- monoclinic Cd1 Cs4 Ge2 Zn1 (space group C2/m), (001) in-plane biaxial strain of -1.5%: r2SCAN largest Ge–ligand distance in the first coordination shell 2.582 Å, out-of-plane strain normal to (001) 1.544 %